P substituting for Al (P_Al) in α-Al2O3 (#167) (charge -3, spin 1/2, about C1 symmetry, nucleus: Al with 6 O at 1.83 to 1.98 Å, 4.49 Å from the atom with the most spin) was studied in r²SCAN on HSE06 geometries (remark: this charge is never the stable one), where its quadrupole coupling eQVzz/h of ²⁷Al equals -2.71 MHz and its net spin on the atom (in its Voronoi cell) equals 0.006 electrons.

Within DD-PBE0 on HSE06 geometries, a native N interstitial (N_i) in 2H-AlN (charge -2, spin 1/2, about Cs symmetry, nucleus: Al with 4 N at 1.77 to 1.90 Å, 3.1 Å from the atom with the most spin) (remark: this charge is never the stable one; the sign means little, as η is near 1) is found to have a quadrupole coupling eQVzz/h of ²⁷Al of -11.0 MHz.